{"compound": "Lu2MgTiO6", "space_group": "No. 14", "system": "gap: HSE06", "method": "the Bethe-Salpeter equation (on r2SCAN's bands, from HSE06's gap)", "first optically allowed excitonic transition energy (using the HSE06 bandgap) [eV]": 4.09}